First-principles data

Sc$_2$SbI$_2$(0001) surface [R$\bar{3}$m, #166] / r2SCAN+D4 / E$_{surf}$ 0.09 J/m2
intermetallic AcIr$_2$In$_2$(110) surface [P4/nmm, #129] / r2SCAN+rVV10 / E$_{surf}$ 1.42 J/m2
Na$_2$GeTeO$_6$(0001) surface [P$\bar{3}$1c, #163] / r2SCAN meta-GGA / E$_{surf}$ 0.37 J/m2
CaGe2O5 [Pbam], (100) surface / r2SCAN meta-GGA / E$_{surf}$ 1.18 J/m2
lithium oxide (Li$_2$O) [Fm$\bar{3}$m, #225], (111) surface / r2SCAN+rVV10 / E$_{surf}$ 0.76 J/m2
LaGaSe2 [Pm], (010) surface / r2SCAN meta-GGA / E$_{surf}$ 0.63 J/m2
lanthanum nickel nitride (La$_2$NiN) [Cmcm, #63], (130) surface, spin polarisation off / r2SCAN meta-GGA / E$_{surf}$ 1.00 J/m2
CaLaCrMoO6 [Pc], (11-3) surface / r2SCAN meta-GGA / E$_{surf}$ 1.43 J/m2
magnesium gold antimonide (MgAuSb) [F$\bar{4}$3m, #216], (210) surface / r2SCAN meta-GGA / E$_{surf}$ 0.71 J/m2
ordered CdTe$_{0.25}$Se$_{0.75}$(331) surface [P$\bar{4}$3m, #215] / r2SCAN+rVV10 / E$_{surf}$ 0.54 J/m2
CdBe2Se3 [Cmc21], (010) surface / r2SCAN+rVV10 / E$_{surf}$ 0.56 J/m2
intermetallic Ra$_2$Sn(011) surface [Pnma, #62] / r2SCAN meta-GGA / E$_{surf}$ 0.43 J/m2